* NbC (Fm-3m), Cd on Nb's site, rich limits set by the pure elements or spontaneous vacancies, ignoring other compounds: r2SCAN (remark: not checked against measurements) heat of solution of bulk cadmium at the Nb-rich limit 3.97 eV, heat of solution of bulk cadmium at the C-rich limit 3.90 eV